First-principles data

Formula; Case; Method; Remark; Mean ICOHP in the starting surface of the oxygen–hafnium back bonds that remain intact, surface O subsequently bonded to 1 added H [eV]; Back-bond strength as mean ICOHP after modification, intact O–Hf bonds of surface O bonded to 1 added H [eV]
fluorinated monoclinic HfO2(001) carrying 7.6 μ-F per nm², after 1.9 HF per nm² have adsorbed; A = 1.05 nm² per surface cell; r2SCAN+rVV10; "from a provisional projection; the starting surface has a lower form"; -7.29; -4.91